{"compound": "HCOO adsorbed on Mo(321) precovered with 6.3 Br per nm²", "system": "1.11 nm² cell", "method": "rev-vdW-DF2", "remark": "this method missed its lab check on clean surfaces", "formation energy taking H2O(g), CH4(g) and H2(g) as reference states [eV]": 0.67, "ΔE_ads relative to the clean surface (positive = weaker adsorption) [eV]": 1.10}
{"compound": "COOH adsorbed on the MeCp-precovered Ru(0001) surface (1.9 MeCp/nm²)", "system": "1.59 nm² cell", "method": "r2SCAN+rVV10//rev-vdW-DF2", "remark": "the same calculation in rev-vdW-DF2 missed its lab check on clean surfaces", "formation energy taking H2O(g), CH4(g) and H2(g) as reference states [eV]": 0.91}
{"compound": "CH2OH adsorbed on the MeCp-precovered Ir(111) surface (1.9 MeCp/nm²)", "system": "1.61 nm² cell", "method": "RPBE//rev-vdW-DF2", "remark": "the same calculation in rev-vdW-DF2 missed its lab check on clean surfaces", "formation energy taking CH4(g), H2O(g) and H2(g) as reference states [eV]": 1.91}